crystal  symmetry  theory  result
HfSnPt2Se8  P2/m  r2SCAN+D3(BJ)  lowest optical phonon at the zone centre (negative if imaginary) -62.47 cm⁻¹
LiZnAs (lithium zinc arsenide)  P63/mmc  PBEsol  lowest optical phonon at the zone centre (negative if imaginary) -103.3 cm⁻¹
WRu3C4  R3m  r2SCAN+D3(BJ)  volume 11.6 Å³ per atom
Zr5TiZn2In4  I4/mmm  PET-OMat-S (machine-learned potential)  transverse speed of sound in a polycrystal 2.256 km/s; elastic Debye temperature 274.7 K